crystal & case & method & remark & E(+3/+2) − E$_{V}$, with E$_{V}$ of amorphous In$_{2}$O$_{3}$ [eV] \\
\hline
V_O with 2 N substituting for 2 adjacent O, near the amorphous HfO$_{2}$/amorphous In$_{2}$O$_{3}$ interface & depth in a-In$_{2}$O$_{3}$ = 0.6 Å, relative to interface 1 & TASK & one site in one model; the glass itself may hold the carrier; the defect moves or rebonds away from this site; includes a wider rearrangement of the stack; an unsure charge correction; the same calculation in HSE06 missed its lab check & 1.77 \\